First-principles data

GeP4S7 [P-3m1] by HSE06+D3 -> calculated bandgap 0.4 eV